F-43m InP host with cadmium incorporated at 3.7% of the indium lattice positions (7.3×10²⁰ cm⁻³), ordered neutral dopants, r2SCAN+rVV10 lattice parameters of the pristine host, spin-orbit coupling neglected / LAK on r2SCAN geometries (remark: the same calculation in HSE06 missed its lab check) / theoretical doping-induced band gap change between the host-like band edges -0.044 eV
Si₃Ge (space group P-4m2) with 12.5% of the Ge atoms replaced by In (1.5×10²¹ cm⁻³), ordered alloy phase, periodic dopants in the neutral charge state, undoped r2SCAN lattice vectors, spin-orbit effects omitted / LAK on r2SCAN geometries (remark: the same calculation in HSE06 missed its lab check) / theoretical doping-induced band gap change between the host-like band edges -0.198 eV
2H-MoS2 (P63/mmc) with V on 4.17% of the Mo sites (7.7×10²⁰ cm⁻³), bulk layered crystal, periodic array of neutral dopants, at the undoped r2SCAN+rVV10 lattice, no spin-orbit coupling / LAK on r2SCAN+rVV10 geometries (remark: the same calculation in HSE06 missed its lab check) / theoretical doping-induced band gap change between the host-like band edges -0.053 eV
3C-SiC (F-43m) at a substitutional As doping level of 4.5×10²⁰/cm³ (0.926% of C sites), periodic neutral impurities, r2SCAN lattice of the undoped host, spin-orbit coupling neglected / TASK on r2SCAN geometries (remark: the same calculation in HSE06 missed its lab check) / theoretical doping-induced band gap change between the host-like band edges -0.060 eV
InP (F-43m) with Be on 6.25% of the In sites (1.2×10²¹ cm⁻³), periodic array of neutral dopants, at the undoped r2SCAN+rVV10 lattice, no spin-orbit coupling / LAK on r2SCAN geometries (remark: the same calculation in HSE06 missed its lab check) / theoretical doping-induced band gap change between the host-like band edges -0.005 eV
In2O3 (Ia-3) with F on 4.17% of the O sites (1.9×10²¹ cm⁻³), periodic array of neutral dopants, at the undoped r2SCAN lattice, no spin-orbit coupling / TASK on r2SCAN geometries (remark: the same calculation in HSE06 missed its lab check) / theoretical doping-induced band gap change between the host-like band edges -0.133 eV
Bi-doped InAs (F-43m, 6.25% of As sites substituted, 1.1×10²¹ cm⁻³), ordered neutral dopants, r2SCAN+rVV10 lattice parameters of the pristine host, spin-orbit coupling neglected / r²SCAN (remark: the same calculation in HSE06 missed its lab check) / theoretical doping-induced band gap change between the host-like band edges -0.069 eV
SiGe (F-43m) with Sb on 3.12% of the Ge sites (7.3×10²⁰ cm⁻³), ordered alloy, periodic array of neutral dopants, at the undoped r2SCAN lattice, no spin-orbit coupling / r²SCAN (remark: the same calculation in HSE06 missed its lab check) / theoretical doping-induced band gap change between the host-like band edges -0.013 eV
In-doped Ge (Fd-3m, 2.0×10²⁰ cm⁻³, 0.463 at.% substitutional In), neutral dopants on a regular lattice, r2SCAN cell of the dopant-free crystal, SOC off, L valley used for the CBM / TASK on r2SCAN geometries (remark: the same calculation in HSE06 missed its lab check; the band edge that is followed isn't the host's outermost in this method) / theoretical doping-induced band gap change between the host-like band edges -0.028 eV
Cd-doped GaN (P63mc, 2.08% of Ga sites substituted, 9.2×10²⁰ cm⁻³), periodic neutral impurities, r2SCAN lattice of the undoped host, spin-orbit coupling neglected / r²SCAN (remark: the same calculation in HSE06 missed its lab check) / theoretical doping-induced band gap change between the host-like band edges -0.081 eV
Bi-doped 3C-SiC (F-43m) with 6.25% of the Si sites substituted (3.0×10²¹ cm⁻³), periodic neutral impurities, r2SCAN lattice of the undoped host, spin-orbit coupling neglected / TASK on r2SCAN geometries (remark: the same calculation in HSE06 missed its lab check) / theoretical doping-induced band gap change between the host-like band edges 0.005 eV
Si₃Ge in the P-4m2 structure with 2.08% substitution of Si by C (7.5×10²⁰ cm⁻³), ordered alloy, periodic array of neutral dopants, site beside 4 Si, at the undoped r2SCAN lattice, site symmetry -42m, no spin-orbit coupling / LAK on r2SCAN geometries (remark: the same calculation in HSE06 missed its lab check; another form is close in energy, and other methods may prefer it) / theoretical doping-induced band gap change between the host-like band edges -0.014 eV
F-43m GaAs host with tin incorporated at 1.56% of the gallium lattice positions (3.4×10²⁰ cm⁻³), periodic neutral impurities, r2SCAN lattice of the undoped host, spin-orbit coupling neglected / LAK on r2SCAN geometries (remark: the same calculation in HSE06 missed its lab check) / theoretical doping-induced band gap change between the host-like band edges -0.035 eV
Si₃Ge in the P-4m2 structure with 2.08% substitution of Si by Al (7.5×10²⁰ cm⁻³), ordered alloy, periodic array of neutral dopants, site beside 2 Si and 2 Ge, at the undoped r2SCAN lattice, site symmetry mm2, no spin-orbit coupling / r²SCAN (remark: the same calculation in HSE06 missed its lab check; another form is close in energy, and other methods may prefer it) / theoretical doping-induced band gap change between the host-like band edges -0.046 eV
Si-doped GaAs (F-43m, 6.25% of As sites substituted, 1.4×10²¹ cm⁻³), periodic neutral impurities, r2SCAN lattice of the undoped host, spin-orbit coupling neglected / LAK on r2SCAN geometries (remark: the same calculation in HSE06 missed its lab check) / theoretical doping-induced band gap change between the host-like band edges 0.001 eV
β-Ga₂O₃:Ce (C2/m) with [Ce] = 3.2×10²¹ cm⁻³ (8.33% of the Ga sites), periodic supercell, dopant charge state q = 0, site next to 6 O, undoped r2SCAN cell parameters, SOC not included / r²SCAN (remark: the same calculation in HSE06 missed its lab check; dopant states pin the Fermi level, so the carrier count is an estimate) / theoretical doping-induced band gap change between the host-like band edges 0.357 eV
F-43m InP host with beryllium incorporated at 3.7% of the indium lattice positions (7.3×10²⁰ cm⁻³), ordered neutral dopants, r2SCAN+rVV10 lattice parameters of the pristine host, spin-orbit coupling neglected / LAK on r2SCAN geometries (remark: the same calculation in HSE06 missed its lab check) / theoretical doping-induced band gap change between the host-like band edges 0.002 eV
4H-SiC:Sb (P63mc, [Sb] = 3.0×10²¹ cm⁻³, 6.25% of Si sites), dopants: neutral and periodic, site: quasi-cubic, neighbors: 4 C, lattice: undoped r2SCAN, site symmetry: 3m, SOC: off / HSE06 on r2SCAN geometries (remark: this method missed its lab check; another form is close in energy, and other methods may prefer it) / theoretical doping-induced band gap change between the host-like band edges -0.172 eV
3C-SiC (F-43m) at a substitutional Bi doping level of 7.6×10²⁰/cm³ (1.56% of Si sites), periodic neutral impurities, r2SCAN lattice of the undoped host, spin-orbit coupling neglected / TASK on r2SCAN geometries (remark: the same calculation in HSE06 missed its lab check) / theoretical doping-induced band gap change between the host-like band edges -0.003 eV
Se-doped GaN (P63mc, 2.08% of N sites substituted, 9.2×10²⁰ cm⁻³), periodic neutral impurities, r2SCAN lattice of the undoped host, spin-orbit coupling neglected / TASK on r2SCAN geometries (remark: the same calculation in HSE06 missed its lab check) / theoretical doping-induced band gap change between the host-like band edges -0.022 eV
In2O3 (Ia-3) with Sb on 3.12% of the In sites (9.5×10²⁰ cm⁻³), periodic array of neutral dopants, site beside 6 O, at the undoped r2SCAN lattice, site symmetry -3, no spin-orbit coupling / LAK on r2SCAN geometries (remark: the same calculation in HSE06 missed its lab check; another form is close in energy, and other methods may prefer it) / theoretical doping-induced band gap change between the host-like band edges -0.147 eV
F-43m GaAs host with selenium incorporated at 1.56% of the arsenic lattice positions (3.4×10²⁰ cm⁻³), periodic neutral impurities, r2SCAN lattice of the undoped host, spin-orbit coupling neglected / r²SCAN (remark: the same calculation in HSE06 missed its lab check) / theoretical doping-induced band gap change between the host-like band edges -0.029 eV
2H-WSe₂ (space group P63/mmc) with V replacing 3.12% of the W atoms (5.0×10²⁰ cm⁻³), layered bulk, neutral dopants in a periodic supercell, undoped r2SCAN+rVV10 lattice parameters, without SOC / r2SCAN on r2SCAN+rVV10 geometries (remark: the same calculation in HSE06 missed its lab check) / theoretical doping-induced band gap change between the host-like band edges -0.040 eV
Si3Ge (P-4m2) with As on 4.17% of the Si sites (1.5×10²¹ cm⁻³), ordered alloy, periodic array of neutral dopants, site beside 2 Si and 2 Ge, at the undoped r2SCAN lattice, site symmetry mm2, no spin-orbit coupling / TASK on r2SCAN geometries (remark: the same calculation in HSE06 missed its lab check; another form is close in energy, and other methods may prefer it) / theoretical doping-induced band gap change between the host-like band edges 0.012 eV